{"compound": "AlTaTi2C2", "space_group": "No. 194", "system": "-3.6% biaxial (0001) strain at constant perpendicular cell length", "method": "PET-OMat-S (machine-learned potential)", "E_strained − E_unstrained [meV/atom]": 50.21, "⟨σ∥⟩ (tension positive) [GPa]": -18.62}
{"compound": "Al3NPAs", "space_group": "No. 156", "system": "-1.2% strain applied along the [0001] axis", "method": "GGA-PBEsol", "E_strained − E_unstrained [meV/atom]": 1.507, "uniaxial stress σ (positive in tension) [GPa]": -2.284}
{"compound": "stannite-type copper zinc tin sulphide", "system": "+1.6% strain applied along the [001] axis", "method": "r²SCAN", "E_strained − E_unstrained [meV/atom]": 0.844, "uniaxial stress σ (positive in tension) [GPa]": 0.909}
{"compound": "TaNbO5", "space_group": "Pm", "system": "+1.5% biaxial strain in the (001) plane", "method": "MACE-MPA-0 (machine-learned potential)", "remark": "doubtful", "E_strained − E_unstrained [meV/atom]": 8.245, "⟨σ∥⟩ (tension positive) [GPa]": 5.987}
{"compound": "Ba2NbZrO6", "space_group": "P4/mmm", "system": "+6.75% shear strain between [110] and [001]", "method": "PET-MAD-S 1.6 (machine-learned potential)", "E_strained − E_unstrained [meV/atom]": 17.71, "stress in shear [GPa]": 5.795}
{"compound": "cesium hexafluorobromate(V)", "space_group": "No. 148", "system": "-0.75% strain applied along the [0001] axis", "method": "GGA-PBEsol", "E_strained − E_unstrained [meV/atom]": 0.081, "uniaxial stress σ (positive in tension) [GPa]": -0.201}
{"compound": "ordered Sn0.75Ge0.25O2", "space_group": "No. 12", "system": "under uniaxial strain of -2.4% in the [010] direction, other dimensions fixed", "method": "PET-OMat-S (machine-learned potential)", "E_strained − E_unstrained [meV/atom]": 8.980, "uniaxial stress σ (positive in tension) [GPa]": -10.34}
{"compound": "In5GaAsP2Sb3", "space_group": "Pm", "system": "+5.4% shear strain between [010] and [001]", "method": "PBEsol+D3(BJ)", "E_strained − E_unstrained [meV/atom]": 5.600, "stress in shear [GPa]": 1.165}
{"compound": "ordered Si0.5Ge0.5", "space_group": "No. 187", "system": "-1% biaxial strain parallel to (10-10)", "method": "GGA-PBE", "E_strained − E_unstrained [meV/atom]": 2.520, "⟨σ∥⟩ (tension positive) [GPa]": -1.854}
{"compound": "SnSi2Ge3", "space_group": "No. 44", "system": "-0.5% strain applied along the [001] axis", "method": "GGA-PBEsol", "E_strained − E_unstrained [meV/atom]": 0.177, "uniaxial stress σ (positive in tension) [GPa]": -0.446}
{"compound": "HfSi2O6", "space_group": "No. 21", "system": "-2.4% biaxial (100) strain at constant perpendicular cell length", "method": "PET-OMat-S (machine-learned potential)", "E_strained − E_unstrained [meV/atom]": 13.72, "⟨σ∥⟩ (tension positive) [GPa]": -5.408}
{"compound": "C", "space_group": "Fd-3m", "system": "+1.8% shear strain between [110] and [001]", "method": "MEAM (force field)", "E_strained − E_unstrained [meV/atom]": 2.605, "stress in shear [GPa]": 8.245}
{"compound": "ordered Ga0.6Al0.4As0.2Sb0.8", "space_group": "No. 8", "system": "-1% biaxial strain parallel to (001)", "method": "MACE-MPA-0+D3(BJ) (machine-learned potential)", "E_strained − E_unstrained [meV/atom]": 1.498, "⟨σ∥⟩ (tension positive) [GPa]": -0.884}
{"compound": "rhombohedral dibismuth triselenide", "space_group": "No. 166", "system": "+0.8% biaxial strain parallel to (0001)", "method": "PBE+D3(BJ)", "E_strained − E_unstrained [meV/atom]": 0.908, "⟨σ∥⟩ (tension positive) [GPa]": 0.645}
{"compound": "Ni6FeMn", "space_group": "No. 225", "system": "-0.75% biaxial strain parallel to (001)", "method": "MEAM (force field)", "E_strained − E_unstrained [meV/atom]": 0.869, "⟨σ∥⟩ (tension positive) [GPa]": -1.667}
{"compound": "bismuth antimonate", "space_group": "No. 65", "system": "+1.6% strain applied along the [001] axis", "method": "PBE+D3", "E_strained − E_unstrained [meV/atom]": 2.332, "uniaxial stress σ (positive in tension) [GPa]": 3.107}
{"compound": "cubic perovskite lanthanum aluminium oxide", "system": "-3% strain applied along the [110] axis", "method": "GGA-PBE", "E_strained − E_unstrained [meV/atom]": 11.17, "uniaxial stress σ (positive in tension) [GPa]": -10.76}
{"compound": "lanthanum gallium oxide", "space_group": "No. 74", "system": "under uniaxial strain of +1.5% in the [001] direction, other dimensions fixed", "method": "PBE+D3", "E_strained − E_unstrained [meV/atom]": 2.668, "uniaxial stress σ (positive in tension) [GPa]": 4.666}
{"compound": "Mg2HgIn2Pb", "space_group": "Pm", "system": "-1% biaxial strain in the (010) plane", "method": "GGA-PBEsol", "remark": "doubtful", "E_strained − E_unstrained [meV/atom]": 1.125}
{"compound": "ordered Sc0.5In0.5N", "space_group": "No. 123", "system": "under uniaxial strain of +3% in the [001] direction, other dimensions fixed", "method": "GGA-PBE", "E_strained − E_unstrained [meV/atom]": 8.626, "uniaxial stress σ (positive in tension) [GPa]": 6.910}
{"compound": "rock-salt SnP", "space_group": "Fm-3m", "system": "-4.5% uniaxial strain along [001]", "method": "r²SCAN", "remark": "doubtful", "E_strained − E_unstrained [meV/atom]": 27.04}
{"compound": "BiSbSe3", "system": "two-dimensional crystal, under an in-plane biaxial strain of +2%", "method": "GGA-PBEsol", "E_strained − E_unstrained [meV/atom]": 5.733, "avg. in-plane σ2D (tension > 0) [N/m]": 1.666}
{"compound": "ordered Ge0.5Si0.5O2", "space_group": "No. 150", "system": "+1% strain applied along the [0001] axis", "method": "PET-MAD-S 1.6+D3(BJ) (machine-learned potential)", "E_strained − E_unstrained [meV/atom]": 0.988, "uniaxial stress σ (positive in tension) [GPa]": 1.908}
{"compound": "berthierite (FeSb2S4)", "space_group": "Pnma", "system": "-0.8% uniaxial strain along [100]", "method": "GGA-PBEsol", "remark": "doubtful", "E_strained − E_unstrained [meV/atom]": 0.265, "uniaxial stress σ (positive in tension) [GPa]": -0.570}